compound; symmetry; system; theory; remark; result
rutile germanium dioxide; P4_2/mnm, tetragonal; gallium at the germanium position (GaGe), defects of charge -1, no scattering by free electrons or holes, mean over crystal directions; PBEsol (partly with r2SCAN force constants) + T-matrix and Boltzmann transport; "the same calculation in r2SCAN missed its lab check on dopants that give free carriers; the defect's scattering is probably a little low"; n_defect for a 10% reduction in κL at room temperature 3.1e+20 cm⁻³
4H-SiC; P63mc; interstitial Fe, 4H polytype, neutral, 2 unpaired electrons, averaged over directions; r2SCAN + T-matrix and Boltzmann transport; "this method missed its lab check; leaves out scattering by the defect's spin or reorientation; rough, as an atom is too loosely held to be harmonic"; "n_defect for a 10% reduction in κL at room temperature 1.7e+18 cm⁻³; n_defect for a 50% reduction in κL at room temperature 3.5e+19 cm⁻³"
corundum (alumina); -; iron at the aluminum position (FeAl), isotropic average, +2 charge state, 3 unpaired spins, electron-phonon scattering not included; r2SCAN + T-matrix and Boltzmann transport; "this method missed its lab check on dopants that give free carriers; the defect's scattering is probably a little low; leaves out scattering by the defect's spin or reorientation"; n_defect for a 10% reduction in κL at room temperature 6e+19 cm⁻³
rhombohedral ZnInGaO4 (indium gallium zinc oxide); R3m, rhombohedral; arsenic at the indium position (AsIn), direction-averaged, ordered cell, neutral charge state; r2SCAN + T-matrix and Boltzmann transport; "this method missed its lab check; the real, disordered material conducts heat much less well"; n_defect for a 10% reduction in κL at room temperature 4.9e+19 cm⁻³
C; Fd-3m; interstitial N, charge -1, no free-carrier scattering; HSE06 (partly with r2SCAN force constants) + T-matrix and Boltzmann transport; "the same calculation in r2SCAN missed its lab check on dopants that give free carriers; from a small supercell, whose images affect the defect strongly"; "n_defect for a 10% reduction in κL at room temperature 3e+18 cm⁻³; n_defect for a 50% reduction in κL at room temperature 4.6e+19 cm⁻³"
c-boron nitride; -; phosphorus at the nitrogen position (PN), neutral charge state; PBEsol (partly with r2SCAN force constants) + T-matrix and Boltzmann transport; the same calculation in r2SCAN missed its lab check; "n_defect for a 10% reduction in κL at room temperature 1e+19 cm⁻³; n_defect for a 50% reduction in κL at room temperature 2e+20 cm⁻³"
bixbyite In2O3; Ia-3; As on O's site, charge +1, As relaxed off the site, no free-carrier scattering; PBEsol (partly with r2SCAN force constants) + T-matrix and Boltzmann transport; "the same calculation in r2SCAN missed its lab check on dopants that give free carriers; the defect's scattering is probably a little low"; "n_defect for a 10% reduction in κL at room temperature 2e+19 cm⁻³; n_defect for a 50% reduction in κL at room temperature 3.9e+20 cm⁻³"
wurtzite AlN; P63mc; interstitial H, charge -1, no free-carrier scattering, averaged over directions; PBEsol (partly with r2SCAN force constants) + T-matrix and Boltzmann transport; "the same calculation in r2SCAN missed its lab check on dopants that give free carriers; the defect's scattering is probably a little low"; "n_defect for a 10% reduction in κL at room temperature 3.2e+19 cm⁻³; n_defect for a 50% reduction in κL at room temperature 4.4e+20 cm⁻³"
ZB indium phosphide; -; chlorine at the phosphorus position (ClP), q = +2, without phonon-carrier scattering; r2SCAN + T-matrix and Boltzmann transport; "this method missed its lab check on dopants that give free carriers; the defect's scattering is probably a little low"; "n_defect for a 10% reduction in κL at room temperature 1.3e+18 cm⁻³; n_defect for a 50% reduction in κL at room temperature 2.5e+19 cm⁻³"
zinc-blende indium arsenide; F-43m, cubic; lithium at the indium position (LiIn), q = -2, without phonon-carrier scattering; r2SCAN + T-matrix and Boltzmann transport; "this method missed its lab check on dopants that give free carriers; the defect's scattering is probably a little low; the change in the bonds probably reaches beyond the atoms calculated; the host's gap nearly or wholly closes in this functional"; "n_defect for a 10% reduction in κL at room temperature 7.7e+18 cm⁻³; n_defect for a 50% reduction in κL at room temperature 1.1e+20 cm⁻³"
cubic boron arsenide; -; molybdenum at the boron position (MoB), q = -1, without phonon-carrier scattering; PBEsol (partly with r2SCAN force constants) + T-matrix and Boltzmann transport; "the same calculation in r2SCAN missed its lab check on dopants that give free carriers; from a small supercell, whose images affect the defect strongly"; "n_defect for a 10% reduction in κL at room temperature 4.9e+17 cm⁻³; n_defect for a 50% reduction in κL at room temperature 5.4e+18 cm⁻³"
zinc-blende gallium monoarsenide; F-43m; substitutional Br impurity at the As site, charge +2, no free-carrier scattering; r2SCAN + T-matrix and Boltzmann transport; "this method missed its lab check on dopants that give free carriers; the defect's scattering is probably a little low"; "n_defect for a 10% reduction in κL at room temperature 1.1e+19 cm⁻³; n_defect for a 50% reduction in κL at room temperature 1.5e+20 cm⁻³"
diamond-cubic germanium; -; substitutional zinc atom (ZnGe), q = -2, without phonon-carrier scattering; r2SCAN + T-matrix and Boltzmann transport; this method missed its lab check on dopants that give free carriers; "n_defect for a 10% reduction in κL at room temperature 3e+19 cm⁻³; n_defect for a 50% reduction in κL at room temperature 5.8e+20 cm⁻³"
silicon-I; -; interstitial hydrogen (H_i), q = +1, without phonon-carrier scattering; r2SCAN + T-matrix and Boltzmann transport; "this method missed its lab check on dopants that give free carriers; rough, as an atom is too loosely held to be harmonic"; "n_defect for a 10% reduction in κL at room temperature 2.3e+19 cm⁻³; n_defect for a 50% reduction in κL at room temperature 7.6e+20 cm⁻³"
α-gallium oxide; -; tantalum at the gallium position (TaGa), defects of charge +2, no scattering by free electrons or holes, mean over crystal directions; PBEsol (partly with r2SCAN force constants) + T-matrix and Boltzmann transport; "the same calculation in r2SCAN missed its lab check on dopants that give free carriers; the defect's scattering is probably a little low"; "n_defect for a 10% reduction in κL at room temperature 3.9e+19 cm⁻³; n_defect for a 50% reduction in κL at room temperature 7.6e+20 cm⁻³"
zinc-blende GeSi; -; chromium at the germanium position (CrGe), ordered structure, neutral charge state, 2 unpaired electrons; HSE06 (partly with r2SCAN force constants) + T-matrix and Boltzmann transport; "the same calculation in r2SCAN missed its lab check; leaves out scattering by the defect's spin or reorientation; from a small supercell, whose images affect the defect strongly; the real, disordered material conducts heat much less well"; "n_defect for a 10% reduction in κL at room temperature 3.5e+18 cm⁻³; n_defect for a 50% reduction in κL at room temperature 5.6e+19 cm⁻³"